First-principles data

Q: What does rVV10 give for Mn2CoO6 in #12 (remark: not the ground state)?
A: The density of states within about 0.4 eV of the Fermi energy is 0.531 states/eV per atom, the near-EF spin polarization is -13.83 % and the largest local magnetic moment (spin contribution) is 2.526 Bohr magnetons.

Task: estimate the PBEsol result for the (110) surface of Rb2Ni3S4 in Fmmm (5.0 Å film).
Answer: surface energy 0.81 J m-2

Task: estimate the r²SCAN result for Fe3Al2B2 in Cmmm.
Answer: density of states within about 0.2 eV of the Fermi energy 0.429 states/eV per atom, near-EF spin polarization 61.17 % and largest local magnetic moment (spin contribution) 1.385 Bohr magnetons

Q: What does r²SCAN give for Fe substituting for Ni in Rh2PtNi in P4/mmm (1 in 8)?
A: The lattice parameter a is 3.775 Å, the c-axis lattice parameter is 3.803 Å, the doped-site bond distance d_avg, averaged over the 12 nearest neighbours is 2.681 Å and the relative change in volume per atom is 0.314 %.

Task: estimate the r2SCAN+rVV10 result for a sheet of ScGeTe3 in #11 (1 layer).
Answer: cleavage energy 0.31 J m-2

Task: estimate the HSE06+D3(BJ) result for a neutral missing Se atom (site 1 of 2) in PtSeTe in #12 (36-atom cell).
Answer: density of states within about 0.4 eV of the Fermi energy 0.177 states/eV per atom

Q: What does HSE06 give for ordered GeSe0.25Te0.75 in #6 (remark: doubtful)?
A: The median optical transition energy E_med is 1.713 eV.

Q: What does LDA+U give for ZrNbO4F in #12?
A: The CBM effective mass is 1.06 m₀.